Simulation summary

Within RPBE//rev-vdW-DF2, MoOCl4 adsorbed on Mo(110) precovered with 8.0 Cl per nm² (1.12 nm² cell) (remark: the same calculation in rev-vdW-DF2 missed its lab check on clean surfaces; the layer rearranges into a higher form than its reference, and a lower one may exist; an adsorbed state may be short-lived) is found to have an adsorption energy (negative if bound) of 0.83 eV.